Computed values

According to r2SCAN, the (10-10) surface plane of Ca$_{2}$YGa$_{6}$ [#191] (t$_{film}$ = 12.7 Å) (remark: doubtful: it includes the strain energy of another functional's geometry) has an E$_{surf}$ of 1.01 J/m².